Q: What does PBEsol ΔSCF on HSE06 geometries give for an Al atom (bonded to 3 O at 1.78 to 1.83 Å and 1 Al at 2.66 Å; 1.5 Å from the defect's centre; 4.7 Å into the amorphous Al2O3 from the interface) at an O vacancy (charge 0; 5.1 Å into the amorphous Al2O3 from the interface) in a stack of amorphous HfO2/amorphous Al2O3 heterostructure (remark: atoms' shifts narrowly missed their lab check; one small model of the interface; the frozen core made Al's shifts 12% off in test molecules)?
A: The core-level Al 2p binding-energy shift (relative to the mean line inside the amorphous Al2O3 without the defect) is -0.96 eV, the initial-state part of the Al 2p shift (relative to the mean line inside the amorphous Al2O3 without the defect) is -0.40 eV and the final-state (screening) part of the Al 2p shift (relative to the mean line inside the amorphous Al2O3 without the defect) is -0.56 eV.

Q: What does PBEsol ΔSCF on HSE06 geometries give for an Al atom (bonded to 3 N at 1.80 to 2.06 Å and 1 Si at 2.55 Å; 2.7 Å from the defect's centre; 0.6 Å into the Al0.25Ga0.75N from the interface at the N face (000-1) of Al0.25Ga0.75N) at an N vacancy (charge -1; 3.3 Å into the Al0.25Ga0.75N from the interface at the N face (000-1) of Al0.25Ga0.75N) in a stack of Al0.25Ga0.75N/Si3N4 heterostructure formed on the polar surfaces of Al0.25Ga0.75N (remark: atoms' shifts narrowly missed their lab check; one small model of the interface; the frozen core made Al's shifts 12% off in test molecules)?
A: The core-level Al 2p binding-energy shift (relative to the same atom without the defect) is -0.90 eV, the initial-state part of the Al 2p shift (relative to the same atom without the defect) is -0.69 eV and the final-state (screening) part of the Al 2p shift (relative to the same atom without the defect) is -0.21 eV.

Q: What does PBEsol ΔSCF on HSE06 geometries give for an Al atom (bonded to 3 O at 1.76 to 1.78 Å and 1 N at 1.89 Å; bonded to the added N; 5.2 Å into the amorphous Al2O3 from the interface) at an O vacancy with added N (charge +1; 5.3 Å into the amorphous Al2O3 from the interface) in a stack of amorphous Al2O3/amorphous InGaZn4O7 heterostructure (remark: atoms' shifts narrowly missed their lab check; one small model of the interface; the frozen core made Al's shifts 12% off in test molecules)?
A: The core-level Al 2p binding-energy shift (relative to the same atom without the defect) is 0.07 eV, the initial-state part of the Al 2p shift (relative to the same atom without the defect) is 0.18 eV and the final-state (screening) part of the Al 2p shift (relative to the same atom without the defect) is -0.11 eV.

Task: estimate the PBEsol ΔSCF on HSE06 geometries result for an Al atom (bonded to 1 H at 1.70 Å and 4 As at 2.44 to 2.76 Å; bonded to the added H; 3.9 Å into the Al0.25Ga0.75As from the interface) at interstitial H (charge -1; 4.8 Å into the Al0.25Ga0.75As from the interface) in a stack of epitaxial Al0.25Ga0.75As on GaAs(001) with no misfit strain relaxation (remark: atoms' shifts narrowly missed their lab check; one small model of the interface; the alloy is an ordered stand-in; the frozen core made Al's shifts 12% off in test molecules).
Answer: core-level Al 2p binding-energy shift (relative to the mean line inside the Al0.25Ga0.75As without the defect) -0.68 eV, initial-state part of the Al 2p shift (relative to the mean line inside the Al0.25Ga0.75As without the defect) -0.71 eV and final-state (screening) part of the Al 2p shift (relative to the mean line inside the Al0.25Ga0.75As without the defect) 0.03 eV

Task: estimate the HSE06 ΔSCF on r2SCAN geometries result for the gallium-lanthanum pair (Ga_Al–La_Al) in α-Al2O3 (charge -2, atom: Al with 6 O at 1.86 to 1.96 Å, 2.9 Å from the defect) (remark: such values missed their lab check, which had only other elements).
Answer: core-level Al 2p binding-energy shift (relative to the perfect crystal) -1.11 eV

Task: estimate the r2SCAN ΔSCF result for an Al atom (bonded to 6 O at 1.76 to 2.17 Å; bonded to the added O; 3.6 Å into the amorphous Al2O3 from the electrode's outer plane) at interstitial O (1.4 Å outside the electrode's outer plane) in a stack of amorphous Al2O3 between W(110) electrodes with 6.2 more O per nm² (remark: atoms' shifts narrowly missed their lab check; one small model of the interface; the stack has a lower, rebuilt form; the shift's zero is unsure by a few tenths of an eV; the frozen core made Al's shifts 12% off in test molecules).
Answer: core-level Al 2p binding-energy shift (relative to the mean line 3 to 5.5 Å from the metal in the amorphous Al2O3 without the defect) -0.24 eV

Task: estimate the r2SCAN ΔSCF on HSE06 geometries result for an Al atom (bonded to 3 O at 1.81 to 1.82 Å and 1 Zr at 2.89 Å; 1.6 Å from the defect's centre; 1.2 Å into the amorphous Al2O3 from the interface) at an O vacancy (charge 0; 0.5 Å into the amorphous Al2O3 from the interface) in a stack of amorphous ZrO2/amorphous Al2O3 heterostructure (remark: atoms' shifts narrowly missed their lab check; one small model of the interface; the frozen core made Al's shifts 12% off in test molecules).
Answer: core-level Al 2p binding-energy shift (relative to the same atom without the defect) -1.23 eV

Q: What does HSE06 ΔSCF give for an Al atom (bonded to 4 O at 1.71 to 1.86 Å; 2.8 Å from the defect's centre; 0.7 Å into the amorphous Al2O3 from the interface) at an O vacancy (charge +2; 0.5 Å into the amorphous Al2O3 from the interface) in a stack of amorphous Al2O3/amorphous SiO2 heterostructure (remark: atoms' shifts narrowly missed their lab check; one small model of the interface; includes a wider rearrangement of the stack; the frozen core made Al's shifts 12% off in test molecules)?
A: The core-level Al 2p binding-energy shift (relative to the mean line inside the amorphous Al2O3 without the defect) is 1.30 eV.